DFT results

Compound & Symmetry & Functional & Density of states within about 0.2 eV of the Fermi energy [states/eV per atom] \\
\hline
CuNiSn & P6̄2m, No. 189 & HSE & 0.355 \\
V₃NbNi₂ & P4/mmm, No. 123 & DFT-LDA & 1.349 \\